When As substituting for Ge (6-fold site) in Ni3Ge2 (space group P2/c) (1 in 12) is calculated with r2SCAN meta-GGA, the substitution energy is 0.24 eV.
When a Pb atom occupying a Sn lattice site (site 5 of 7) in monoclinic BiSn7Ni6 (space group Pm, monoclinic) (substitution level 1/14) is calculated with DFT-LDA (remark: doubtful: it includes the strain energy of another functional's geometry), the substitution energy is 0.76 eV.
When Fe substituting for Ir in Mg2IrInO6 (space group R3) (1 in 4) is calculated with GGA-PBEsol (remark: not the ground state; doubtful: the cell isn't fully relaxed), the substitution energy is -1.33 eV.
We ran PET-MAD-S 1.6 (machine-learned potential) on a Ba atom occupying a Sr lattice site in tetragonal Ru2SrBGe2 (space group P4/mmm, tetragonal) (substitution level 1/4) and found that its substitution energy is 0.43 eV.
When a Lu atom occupying a Ba lattice site in triclinic barium zinc pyrophosphate (space group P-1, triclinic) (substitution level 1/4) is calculated with HSE06 hybrid DFT (remark: doubtful: the cell isn't fully relaxed), the substitution energy is 2.64 eV.
When a Mg atom occupying an Al lattice site (next to 4 P) in rhombohedral Al3InP3Sb (space group R3m, rhombohedral) (substitution level 1/12) is calculated with optPBE-vdW, the substitution energy is 0.14 eV.
When S substituting for P (9-fold site) in Ca2Ni12P7 (space group P-6) (1 in 14) is calculated with r2SCAN meta-GGA, the substitution energy is 0.37 eV.
We ran r2SCAN meta-GGA on Cd substituting for Al (next to 6 Al, 4 Ni and 4 Ru) in RuRhNiAl3 (space group P4mm) (1 in 12) and found that its substitution energy is 2.44 eV.
We ran SevenNet-l3i5 (machine-learned potential) on F substituting for O (site 1 of 3) in RuO2 (space group C2/m) (1 in 24) and found that its substitution energy is -0.55 eV.
We ran vdW-DF-C09 on an Ir atom occupying a Rh lattice site (14-fold site) in tetragonal Al4NiRh3 (space group P4/mmm, tetragonal) (substitution level 1/12) (remark: doubtful: it includes the strain energy of another functional's geometry) and found that its substitution energy is 0.17 eV.
We ran r2SCAN meta-GGA on a Mn atom occupying a Mg lattice site in rhombohedral Zn4Y3Mg (space group R-3m, rhombohedral) (substitution level 1/4) and found that its substitution energy is 0.55 eV.
We ran r2SCAN meta-GGA on a Pb atom occupying a Ga lattice site (site 1 of 2) in rhombohedral AlGa2In3N6 (space group R3, rhombohedral) (substitution level 1/4) and found that its substitution energy is 2.77 eV.
When an In atom occupying a Pd lattice site (site 3 of 3) in monoclinic SnPd5 (space group C2/m, monoclinic) (substitution level 1/30) is calculated with r2SCAN meta-GGA, the substitution energy is -0.64 eV.
When Sb substituting for Sn in La3RhAl3Sn2 (space group P31m) (1 in 6) is calculated with r2SCAN+SOC, the substitution energy is -0.52 eV.
We ran r2SCAN meta-GGA on a Ni atom occupying an Au lattice site (7-fold site) in trigonal Au2ScYGe2 (space group P3m1, trigonal) (substitution level 1/8) and found that its substitution energy is -0.23 eV.
When an Au atom occupying a Si lattice site in CsCl-type ruthenium monosilicide (space group Pm-3m, cubic) (substitution level 1/16) is calculated with r2SCAN+SOC (remark: doubtful), the substitution energy is 2.81 eV.
When Cd substituting for Zn (site 6 of 6) in ZnO (space group P3m1) (1 in 18) is calculated with PET-OMat-S+D3(BJ) (machine-learned potential), the substitution energy is 1.06 eV.
When a Pb atom occupying a Ga lattice site in cubic SnGaCo (space group F-43m, cubic) (substitution level 1/8) is calculated with revTPSS (remark: doubtful: it includes the strain energy of another functional's geometry), the substitution energy is 1.29 eV.
We ran HSE06 hybrid DFT on a Br atom occupying a Te lattice site (site 1 of 2) in tetragonal Sc4AsTe3 (space group I4/mmm, tetragonal) (substitution level 1/12) and found that its substitution energy is 0.74 eV.
When a Ge atom occupying a Si lattice site in a sheet of ScSiSe3 (substitution level 1/8) is calculated with HSE06 hybrid DFT, the substitution energy is 0.52 eV.
When Pb substituting for Ga in In3GaSe4 (space group P3m1) (1 in 4) is calculated with r2SCAN+D3(BJ), the substitution energy is 1.22 eV.
We ran DFT-LDA on a Si atom occupying a P lattice site (next to 1 Al and 3 Ga) in rhombohedral Al3Ga2N3P2 (space group R3m, rhombohedral) (substitution level 1/8) (remark: doubtful: it includes the strain energy of another functional's geometry) and found that its substitution energy is 1.42 eV.
We ran r2SCAN meta-GGA on an Al atom occupying a Si lattice site (site 1 of 4) in orthorhombic Ge2Si2C (space group Imm2, orthorhombic) (substitution level 1/20) and found that its substitution energy is 0.49 eV.
We ran GGA-PBEsol on a Br atom occupying a Se lattice site in tetragonal Nb5Se4 (space group I4/m, tetragonal) (substitution level 1/12) and found that its substitution energy is 1.48 eV.
We ran DFT-LDA on an In atom occupying an Al lattice site in orthorhombic AlTi3B4 (space group Pmmm, orthorhombic) (substitution level 1/4) (remark: doubtful: it includes the strain energy of another functional's geometry) and found that its substitution energy is 1.00 eV.
When a Ti atom occupying a Hf lattice site (site 1 of 2) in triclinic TaHf4Se10 (space group P-1, triclinic) (substitution level 1/8) is calculated with vdW-DF-cx (remark: doubtful: it includes the strain energy of another functional's geometry), the substitution energy is 0.56 eV.
When a B atom occupying a C lattice site in GaMo2C MAX phase (substitution level 1/8) is calculated with r2SCAN meta-GGA, the substitution energy is -0.47 eV.
When Bi substituting for Sb (site 1 of 3) in SbTe (space group P-3m1) (1 in 24) is calculated with optB88-vdW (remark: doubtful: it includes the strain energy of another functional's geometry), the substitution energy is -0.26 eV.
We ran r2SCAN+D3(BJ) on an In atom occupying a Cu lattice site in beta-CuCNS (space group P63mc, hexagonal) (substitution level 1/18) and found that its substitution energy is 0.75 eV.
When an As atom occupying a Se lattice site in tetragonal PdCu2GeSe4 (space group I-42m, tetragonal) (substitution level 1/16) is calculated with WC (remark: doubtful: it includes the strain energy of another functional's geometry), the substitution energy is 0.50 eV.
When Nb substituting for Zr in Zr2N2Te (space group P-3m1) (1 in 12) is calculated with HSE06 hybrid DFT (remark: doubtful: it includes the strain energy of another functional's geometry), the substitution energy is 2.20 eV.
When a Se atom occupying a S lattice site in trigonal SnHfS2Te2 (space group P-3m1, trigonal) (substitution level 1/8) is calculated with optB88-vdW (remark: doubtful: it includes the strain energy of another functional's geometry), the substitution energy is 0.22 eV.